Crystal  Symmetry  Method  Result
cubic iron rhodium boride (Fe2Rh6B)  Fm-3m  DFT (r2SCAN)  Fe magnetic moment 3.56 Bohr magnetons; Rh magnetic moment 0.36 Bohr magnetons
cubic rubidium cobalt fluoride (Rb2CoF6)  Fm-3m  r²SCAN+U  Co magnetic moment 0.91 Bohr magnetons